## boundary diffusion of the substitutional-Zn/Ru-site-vacancy pair along the Σ3 (111) symmetric tilt boundary with [1-10] tilt axis in CsCl-type RuAl
PBEsol results
remark: not checked against measurements
segregation energy from the same defect in bulk RuAl (negative if bound): -1.12 eV